Calculated properties

K₂Pt₃Se₄ in Fmmm by DFT-r2SCAN -> formation energy -0.77 eV/atom
CsSnH in P2₁/m by vdW-DF-C09 -> mean electron effective mass 0.18 m_e
K₂Mg₂PSb in P4mm by DFT-PBEsol -> bulk modulus 28 GPa
Sc₉Hf₂Zr in Immm by DFT-r2SCAN -> longest distance from Hf to its first shell of neighbours 3.257 Å